La2YPt2 (space group P4/mbm), neutral Pt vacancy, 30-atom cell, from the pure elements | GGA-PBEsol | defect formation energy 2.59 eV
Ga2Al6As5Sb3 (space group Cm, #8), neutral As vacancy (site 3 of 5), 32-atom simulation cell, with respect to the elemental phases | PET-OMat-S (machine-learned potential) | defect formation energy 3.44 eV
Rb2NaZrOF5 (space group I4mm, #107), neutral Na-on-Rb antisite, 30-atom simulation cell, with respect to the elemental phases | r2SCAN meta-GGA | defect formation energy 0.70 eV
CuGaSi2O6 (space group R3), neutral Cu-on-Ga antisite, 40-atom cell, from the pure elements | PET-OMat-S (machine-learned potential) | defect formation energy 1.64 eV
Y2Se3 (space group C2/m), neutral Se vacancy (site 1 of 2), 30-atom cell, Y-rich | GGA-PBEsol | defect formation energy 0.80 eV
Ba5InAl5 (space group P-6m2, #187), neutral H interstitial, 33-atom simulation cell, with respect to the elemental phases | GGA-PBEsol | defect formation energy -0.50 eV
HfFePd6 (space group P4/mmm), neutral Pd vacancy (next to 4 Hf and 8 Pd), 32-atom cell, from the pure elements | GGA-PBEsol | defect formation energy 2.05 eV
Zr3Ge (space group P1, #1), neutral Zr-on-Ge antisite, in the zirconium-rich limit, using a cell of 32 atoms | AM05 (remark: doubtful: it includes the strain energy of another functional's geometry) | defect formation energy 0.79 eV
BaAg3In4 (space group P4/mmm, #123), neutral In vacancy, 32-atom simulation cell, with respect to the elemental phases | DFT-LDA (remark: doubtful: it includes the strain energy of another functional's geometry) | defect formation energy 1.61 eV
Ti4RhCo (space group P4/mmm, #123), neutral Rh vacancy, 24-atom simulation cell, with respect to the elemental phases | optPBE-vdW (remark: doubtful) | defect formation energy 2.69 eV
Ti3MoAl2 (space group P-3m1, #164), neutral Al vacancy, 54-atom simulation cell, with respect to the elemental phases | HSE06 hybrid DFT (remark: doubtful: it includes the strain energy of another functional's geometry) | defect formation energy 3.15 eV
AgCuHgSnTe4 (space group I-4), neutral Sn vacancy, 32-atom cell, from the pure elements | PET-OMat-S+D3(BJ) (machine-learned potential) | defect formation energy 1.98 eV
Au8Cu4Bi (space group C2/m, #12), neutral Au vacancy (site 1 of 4), 26-atom simulation cell, with respect to the elemental phases | r²SCAN+SOC (remark: doubtful: it includes the strain energy of another functional's geometry) | defect formation energy 0.43 eV
VWMoMn (space group F-43m, #216), neutral vanadium-on-Mn antisite, 32-atom simulation cell, with respect to the elemental phases | r2SCAN meta-GGA (remark: doubtful: the cells may be in different spin or electronic states, so their differences needn't come from the stated change) | defect formation energy -1.25 eV
BaBi4O6Cl2 (space group I4/mmm, #139), neutral Bi vacancy (site 1 of 2), 26-atom simulation cell, with respect to the elemental phases | mBEEF (remark: doubtful: it includes the strain energy of another functional's geometry) | defect formation energy 4.36 eV
Ag9Ga2Sn (space group P4/mmm, #123), neutral Ag vacancy (site 4 of 4), 24-atom simulation cell, with respect to the elemental phases | DFT-LDA (remark: doubtful: it includes the strain energy of another functional's geometry) | defect formation energy 0.94 eV
Y2PdAuAl4 (space group Amm2, #38), neutral Y-on-Al antisite (5-fold site), 32-atom simulation cell, with respect to the elemental phases | rev-vdW-DF2 (remark: doubtful: it includes the strain energy of another functional's geometry) | defect formation energy 1.61 eV
IrB3 (space group P-6m2, #187), neutral B vacancy (4-fold site), in the iridium-rich limit, using a cell of 72 atoms | PET-OMat-S (machine-learned potential) | defect formation energy 0.53 eV
Zr2TiNb3N6 (space group P3m1, #156), neutral Zr vacancy (site 2 of 2), 48-atom simulation cell, with respect to the elemental phases | r2SCAN meta-GGA | defect formation energy 2.94 eV
Mn2FePt2Ni7 (space group Cmmm, #65), neutral Fe-on-Pt antisite, 24-atom simulation cell, with respect to the elemental phases | AM05 (remark: doubtful: it includes the strain energy of another functional's geometry) | defect formation energy 1.05 eV
Hf3MoFe8 (space group Cm, #8), neutral Fe vacancy (site 2 of 4), 36-atom simulation cell, with respect to the elemental phases | GGA-PBEsol | defect formation energy 2.86 eV
TiTaNb2Co12 (space group R3m, #160), neutral Co-on-Nb antisite (site 2 of 2), 48-atom simulation cell, with respect to the elemental phases | GGA-PBEsol (remark: doubtful: the cells may differ in a second way, such as a distortion that only some of them made, so their differences needn't come from the stated change) | defect formation energy 2.02 eV
V2Al3 (space group C2/m, #12), neutral Al vacancy (14-fold site), in the vanadium-rich limit, using a cell of 30 atoms | HSE06 hybrid DFT (remark: doubtful: it includes the strain energy of another functional's geometry) | defect formation energy 2.50 eV
Hg4Zn3Te7 (space group Cm, #8), neutral Te vacancy (site 2 of 7), 42-atom simulation cell, with respect to the elemental phases | HSE06 hybrid DFT (remark: doubtful: it includes the strain energy of another functional's geometry) | defect formation energy 2.04 eV